| Crystal | Space group | Case | Theory | Remark | log₁₀ Keq for the pairing reaction X + Y ⇌ XY at 100 °C (dilute limit, concentrations normalized per host atom) | log₁₀ Keq for the pairing reaction X + Y ⇌ XY at 400 °C (dilute limit, concentrations normalized per host atom) |
|---|---|---|---|---|---|---|
| cubic Cu | Fm3̄m | Si_Cu + N_i defect complex, 108-site supercell | PBEsol on rescaled r²SCAN geometries | not checked against measurements; only an order of magnitude, with no vibrational entropy | 6.1 | 3.7 |